Simulation summary

Mg3ZnO4 (Cmmm), -0.8% uniaxial strain along [010]
functional: rigid-ion Morse (force field)
lowest zone-center optical phonon frequency (negative if imaginary): 166.8 cm^-1

Cs2ZrF4Br2 (P4/mmm)
functional: DFT (PBEsol)
lowest zone-center optical phonon frequency (negative if imaginary): 34.25 cm^-1